DFT results

DFT-PBEsol gives a neutral Mn vacancy (site 3 of 4) in Hf3NbMn8 (space group R3m) (36-atom cell) a density of states within about 0.4 eV of the Fermi level of 1.268 states/eV per atom, a spin polarisation near the Fermi level of 17.33 %, a net spin moment of the cell of 12.53 μB and a largest spin moment on one atom of 0.945 μB. DFT-PBEsol gives TaAl (space group I4₁/amd) a density of states within about 0.4 eV of the Fermi level of 0.588 states/eV per atom. hybrid DFT (HSE06) predicts that Au substituting for Pd in PdAgZn₂ (space group P4/mmm) (1-in-8 replacement) has a density of states within about 0.4 eV of the Fermi level of 0.270 states/eV per atom. rVV10 gives Pb substituting for Ag (11-fold site) in La₂Ag₃Cu₂ (space group C2/m) (1-in-12 replacement) a density of states within about 0.4 eV of the Fermi level of 0.615 states/eV per atom. DFT (r2SCAN) gives RuRhCo₂Ni (space group Cm) a density of states within about 0.4 eV of the Fermi level of 1.134 states/eV per atom, a spin polarisation near the Fermi level of -15.43 %, a largest spin moment on one atom of 2.031 μB and an energy of mixing from RuRhCo3 and RuRhNi3 in the Cm structure of 2.099 meV/atom. DFT-PBEsol predicts that Ta₈B₁₅P (space group P6̄m2) has a density of states within about 0.4 eV of the Fermi level of 0.354 states/eV per atom. hybrid DFT (HSE06) gives LaZnAl (space group C2/m) a density of states within about 0.4 eV of the Fermi level of 0.401 states/eV per atom. DFT-PBEsol predicts that Al substituting for Zn (site 1 of 3) in Sr₂Pt₃Zn₄In (space group C222) (1-in-12 replacement) has a density of states within about 0.4 eV of the Fermi level of 0.423 states/eV per atom. PBEsol+D3(BJ) gives Pb substituting for Si (site 8 of 8) in Si₄CGe₃ (space group Pmm2) (12.5% Pb substitution) a density of states within about 0.4 eV of the Fermi level of 0.136 states/eV per atom. DFT (r2SCAN) predicts that a neutral vacancy on the Ir sublattice in Mo₆IrCu (space group Pm3̄) (cell size N_atoms = 32) has a density of states within about 0.4 eV of the Fermi level of 0.896 states/eV per atom. WC predicts that Cd substituting for Au (14-fold site) in Mg₄Au₃As (space group R3̄m) (1-in-12 replacement) has a density of states within about 0.4 eV of the Fermi level of 0.275 states/eV per atom. r2SCAN+D3(BJ) predicts that In substituting for Al (8-fold site) in TiIr₂RhAl₄ (space group R3̄m) (1-in-16 replacement) (remark: not the ground state) has a density of states within about 0.4 eV of the Fermi level of 0.428 states/eV per atom, a spin polarisation near the Fermi level of 56.74 %, a net spin moment of the cell of 7.344 μB and a largest spin moment on one atom of 1.231 μB. DFT-PBEsol gives In substituting for Pb (6-fold site) in shandite-type Rh₃Pb₂S₂ (1-in-8 replacement) (remark: doubtful: the average over energy may be far from the value at the Fermi level itself, and can even change the other way) a density of states within about 0.4 eV of the Fermi level of 0.458 states/eV per atom. optPBE-vdW gives a neutral vacancy on the Fe sublattice (next to 4 Fe, 7 Ni and 1 Pt) in Fe₆PtNi₅ (space group Cmmm) (cell size N_atoms = 36) a density of states within about 0.4 eV of the Fermi level of 0.880 states/eV per atom, a spin polarisation near the Fermi level of -42.62 %, a net spin moment of the cell of 56.01 μB and a largest spin moment on one atom of 2.815 μB. r2SCAN+D3(BJ) gives ikunolite (Bi₄S₃) a density of states within about 0.4 eV of the Fermi level of 0.171 states/eV per atom. DFT (LDA) gives Cr substituting for Ge in PdNiGe (space group P4/nmm) (1-in-8 replacement) a density of states within about 0.4 eV of the Fermi level of 0.424 states/eV per atom, a spin polarisation near the Fermi level of 48.02 %, a net spin moment of the cell of 3.351 μB and a largest spin moment on one atom of 2.906 μB.